DFT results

r²SCAN predicts that N diffusion along the Σ7 (21-30)[0001] symmetric tilt grain boundary in hcp Ru (remark: this method missed its lab check) has a migration barrier of the interstitial N (along [0001]) of 0.61 eV and a migration barrier of the interstitial N (along [4-510]) of 1.83 eV.